formula; symmetry; system; method; remark; result
PtBi2Se; R-3m; neutral Se vacancy, 28-atom cell; PBEsol; -; density of states within about 0.4 eV of the Fermi level 0.489 states/eV per atom
Ga5AlAs6; P31m; neutral Ga-on-As antisite (site 2 of 3), 36-atom cell; r²SCAN; -; "mean outward shift of the defect site's first shell of neighbours 0.003 Å; largest shift of a host atom 0.073 Å"
MgScAu2Si2; P-6m2; (11-20) surface, 6.3 Å film; HSEsol+SOC; doubtful: it includes the strain energy of another functional's geometry; surface energy 1.54 J/m²
Ru₂Al₃(110) slab; I4/mmm; 4.3-Å-thick slab; LDA; -; work function 4.88 eV
ordered Ta₀.₅Nb₁.₅O₅; P1; neutral V(Nb) center (site 1 of 3), supercell size: 28 atoms; r²SCAN; -; "net spin moment of the cell 1 μB; largest spin moment on one atom 0.419 μB"
Zr₃NbC₂N₂(112̄0) slab; P6̄m2; 7.9-Å-thick slab; r²SCAN; -; "mean distance to the nearest neighbour 2.165 Å; distance between the film's outermost nuclei 6.398 Å; shortest distance between two atoms 2.067 Å"
YRh4Ga2Al; R-3m; -; MACE-MPA-0 (machine-learned potential); without LO-TO splitting; top optical phonon 331 cm⁻¹
ScBiRu₂O₆; R3; neutral Oᵢ center, supercell size: 30 atoms; BEEF-vdW; doubtful: the average over energy may be far from the value at the Fermi level itself, and can even change the other way; density of states within about 0.4 eV of the Fermi level 0.641 states/eV per atom
Fe2Si; P4/mmm; (101) surface, 10.5 Å film; PBEsol; -; net moment 0.88 μB per atom
YZn₂Ga; -; thin film exposing the (101̄0) face, ~7 Å thick, indexed on the ordered crystal's axes; SG4; -; work function 2.98 eV
MgHg₂SeTe₂(010) slab; Cm; 9.0-Å-thick slab; MS0; -; ionization potential 5.49 eV
BaAu₂GaAl; I4̄m2; neutral Hᵢ center, supercell size: 25 atoms; HSE06; -; density of states within about 0.4 eV of the Fermi level 0.408 states/eV per atom